DFT results

- monoclinic HfO2 (P21/c), Ba on Hf's site next to Nb on Hf's site: r²SCAN (remark: the host may rearrange around Ba_Hf–Nb_Hf(+1); the host may rearrange around Ba_Hf(0)) binding energy (positive if they attract) (Ba_Hf(0) + Nb_Hf(+1) → Ba_Hf–Nb_Hf(+1)) 0.35 eV